Simulation summary

T-phase (P42/nmc) ZrO2 (100) film with 8 layers of metal ions and vacuum on both sides, indexed on a 3.6 × 3.6 × 5.2 Å cell, with 4 H2O taken up on each face per 37 Å² cell / LDA on r2SCAN+rVV10 geometries (remark: the same calculation in r2SCAN+rVV10 missed its lab check) / E_surf (mean of both faces, relative to the crystal and free H2O at 0 K): -0.90 J/m2
a free-standing (110) film of 7 cation layers cut from monoclinic (P21/c) HfO2, bare / HSE06 on r2SCAN+rVV10 geometries (remark: not checked against measurements) / E_surf (mean of both faces): 1.70 J/m2 / relative energy ΔE referenced to monoclinic P21/c bulk: 573.7 meV per cation / absolute difference in E_vac between the top and bottom surfaces: 0.06 eV